DFT results

compound & symmetry & case & functional & remark & result \\
\hline
cubic yttrium oxide & - & O-site Cl, net spin 1 μB at charge 0 and 2 μB at charge -1 & HISS & this method missed its lab check & (1-/0) acceptor level above the valence band 5.86 eV; (1-/0) acceptor level below the conduction band 0.56 eV \\
Ge(100)-p(2×2) (clean, buckled dimers) & - & band of the C-H stretch of CH2 bonded to C and N (the higher in wavenumber of 2 such; one mode per cell) at the reacting site after the step Hf(NEtMe)4 → Hf(NEtMe)3* + NEtMe*, 1.3 nm² cell & r²SCAN+rVV10 & the product may have lower forms & harmonic frequency 3022 cm-1; ν_anh (Morse estimate) 2889 cm-1; vibrational wavenumber in the harmonic approximation with hydrogen exchanged for deuterium 2232 cm-1 \\
amorphous indium-gallium oxide (1:5 In:Ga) & - & O atom (bonded to 3 Ga; 3.28 Å from the defect) at interstitial H (charge +1; as a hydroxyl; nearest metals Ga at 2.3 Å, Ga at 2.6 Å, Ga at 2.8 Å, Ga at 2.8 Å and Ga at 2.8 Å) & r²SCAN & such values missed their lab check; a learned potential made the glass & ¹⁷O quadrupolar coupling constant C_Q 3.77 MHz; EFG asymmetry parameter η 0.84 \\
alpha-quartz GeO2 & P3121 & Al on Ge's site next to Al on Ge's site, in its lowest form at each charge & DD-r²SCAN & the pair may not be bound; not checked against measurements & (2-/1-) double acceptor level above the valence band 4.53 eV; d(E_T − E_V)/dp, -1/-2 level -37 meV/GPa; d(E_C − E_T)/dp, -1/-2 level 84 meV/GPa \\
isolated slab with 5 metal-atom layers built from bulk P42/nmc HfO₂ in the (101) orientation & - & indexed on a 3.6 × 3.6 × 5.2 Å cell, with 6 H2O taken up on each face per 45 Å² cell & one-shot HSE06 on r²SCAN+rVV10 orbitals and geometries & the same calculation in r2SCAN+rVV10 missed its lab check; the bare film is only metastable & ΔE per adsorbed H₂O with respect to the clean film (negative when adsorption is favored) -0.835 eV \\
bare rhodium (111) substrate & - & band of the symmetric Rh-O stretch of O bonded to three Rh (2 modes per cell) at the reacting site after the step O2 → O* + O* (O2 dissociates at its O-O bond), 1.0 nm² cell & rev-vdW-DF2 & such values missed their lab check in r2SCAN+rVV10; the product may have lower forms & intensity-weighted average harmonic wavenumber 527 cm-1 \\
a 4-atom Al cluster on bare RuO2(110) & - & lowest heaped or upright form & PBEsol & the slab's magnetism may be an artefact & shortest intracluster Al–Al distance 2.50 Å; closest contact with a surface O atom 1.75 Å; total Hirshfeld spin moment of the cluster 0.0 μ_B; E_adh (vs. isolated cluster at its as-adsorbed geometry, positive if bound) 12.04 eV \\
Al2SbAs & P-4m2 & Cl on Sb's site, an ordered alloy & HSE06 & - & r_min(Cl–Al), charge state q = +2 2.41 Å; off-center distance of the Cl dopant, charge state +2 0.41 Å; r_min(Cl–Al), charge state q = 0 2.32 Å; off-center distance of the Cl dopant, charge state 0 1.07 Å \\
disilicon dinitride oxide & Cmc2₁ & defect pair of Si-site B and Si-site Al, charge +1, spin 3/2, about C1 symmetry, nucleus: N with 1 B at 1.59 Å, 1 Si at 1.78 Å and 1 Al at 1.89 Å, with the most spin & HSE06 & - & isotropic ¹⁴N hfcc 9.56 MHz; nitrogen-14 anisotropic hyperfine parameter (A∥ − a)/2 13.0 MHz; C_Q(¹⁴N) 4.61 MHz; EFG asymmetry parameter η 0.47; ∫(ρ↑ − ρ↓) dV over the atom's Voronoi cell 0.831 electrons; integrated s spin density inside the atomic PAW sphere 0.021 electrons \\
θ-alumina & C2/m & defect pair of Al-site Mg and Al-site Mg, charge +1, spin 3/2, on the Al site with 4 O at a mean 1.77 Å and the Al site with 6 O at a mean 1.93 Å, about C1 symmetry, nucleus: O with 2 Al at 1.82 to 1.92 Å and 1 Mg at 1.93 Å, 3.1 Å from the atom with the most spin & r²SCAN on HSE06 geometries & in a test radical the isotropic part was over 25% off the all-electron value & a_iso(¹⁷O) -26.3 MHz; axial component of the ¹⁷O hyperfine tensor, (A∥ − A_iso)/2 -29.9 MHz \\
Ru₂Al₃ intermetallic & I4/mmm & randomly placed F atoms on Ru sites, 6.0 per 100 lattice sites, or 15% of the Ru sites & r²SCAN on PBEsol geometries & many defects may have changed form on relaxing; not fully relaxed & DOS at E_F 0.26 states/(eV atom) \\
bimolecular gas-phase exchange BBr₃ + AlI₃ → BBr₂I + AlBrI₂ & - & - & r²SCAN-D4//ωB97X-D3(BJ) & not checked against measurements & TS enthalpy at 298 K relative to separated reactants (singlet pathway, step 1 of 2) -13.5 kJ mol⁻¹ \\